DFT results

PET-OMat-S (machine-learned potential) predicts that InAl3P2Sb2 in Cm (remark: without LO-TO splitting) has a highest Γ-point phonon frequency of 413 cm-1.